magnesium zeolitic imidazolate framework with chlorine in the 2-position and hydrogen in the 4,5-positions by the DFT code (rVV10) → index of refraction 1.315, static dielectric constant 2.01, density (calc.) 0.857 g/cm^3